First-principles data

| Crystal | Symmetry | Method | Result |
|---|---|---|---|
| AgSnTe2 | P4/mmm | r2SCAN+rVV10 | Drude plasma frequency for E ∥ a 4.55 eV; plasma frequency along the b axis 4.55 eV; c-axis plasma frequency 5.72 eV; highest Drude plasma frequency along any direction 5.72 eV |
| Ta2LaLi2O7 | #139 | r²SCAN | Drude plasma frequency for E ∥ a 3.18 eV; plasma frequency along the b axis 3.18 eV; c-axis plasma frequency 0.13 eV |
| Pd4Au3Ga | P4/mmm | r2SCAN+rVV10 | Drude plasma frequency for E ∥ a 5.77 eV; plasma frequency along the b axis 5.77 eV; c-axis plasma frequency 6.72 eV; highest Drude plasma frequency along any direction 6.72 eV |
| LaGeBi | #63 | r2SCAN+rVV10 | Drude plasma frequency for E ∥ a 6.03 eV; plasma frequency along the b axis 1.74 eV; c-axis plasma frequency 5.20 eV; highest Drude plasma frequency along any direction 6.03 eV |
| Pd2Mg | #62 | r2SCAN+rVV10 | Drude plasma frequency for E ∥ a 5.05 eV; plasma frequency along the b axis 3.73 eV; c-axis plasma frequency 5.09 eV; highest Drude plasma frequency along any direction 5.09 eV |
| Nb3P2 | P4/m | r2SCAN+rVV10 | Drude plasma frequency for E ∥ a 2.94 eV; plasma frequency along the b axis 2.94 eV; c-axis plasma frequency 2.52 eV; highest Drude plasma frequency along any direction 2.94 eV |
| Ta4SeS | P4mm | r2SCAN+rVV10 | Drude plasma frequency for E ∥ a 2.93 eV; plasma frequency along the b axis 2.93 eV; c-axis plasma frequency 2.03 eV; highest Drude plasma frequency along any direction 2.93 eV |
| WC-type ZrTe | - | r2SCAN+rVV10 | Drude plasma frequency for E ∥ a 0.94 eV; plasma frequency along the b axis 0.94 eV; c-axis plasma frequency 1.17 eV; highest Drude plasma frequency along any direction 1.17 eV |
| Pt4PdSb2 | #123 | r2SCAN+rVV10 | Drude plasma frequency for E ∥ a 4.68 eV; plasma frequency along the b axis 4.68 eV; c-axis plasma frequency 5.66 eV; highest Drude plasma frequency along any direction 5.66 eV |
| SnPt2Li2 | #2 | r2SCAN+rVV10 | Drude plasma frequency for E ∥ a 3.96 eV; plasma frequency along the b axis 3.79 eV; c-axis plasma frequency 4.00 eV; highest Drude plasma frequency along any direction 4.87 eV |
| B19 CdMg | - | r2SCAN+rVV10 | Drude plasma frequency for E ∥ a 6.64 eV; plasma frequency along the b axis 7.33 eV; c-axis plasma frequency 6.08 eV; highest Drude plasma frequency along any direction 7.33 eV |
| In5Bi2Te | I4/mcm | r2SCAN+rVV10 | Drude plasma frequency for E ∥ a 4.14 eV; plasma frequency along the b axis 4.14 eV; c-axis plasma frequency 2.63 eV; highest Drude plasma frequency along any direction 4.14 eV |